Simulation summary

According to r2SCAN+U, Co2Li2O11P3 (P1, triclinic) has a formation energy of -2.22 eV/atom.

At the r2SCAN level, NiPd2Zn intermetallic (P4/mmm, tetragonal) shows a formation energy of -0.29 eV/atom.